| crystal | symmetry | theory | mean distance from Nb to its 7 nearest neighbours [Å] |
|---|---|---|---|
| monoclinic ordered NbZr0.5Ti0.5O4 | Pm, No. 6 | PBEsol | 2.088 |